rev-vdW-DF2 gives Ge4BiSb3S4Te6 (Cm) a ΔEf of -0.15 eV atom⁻¹.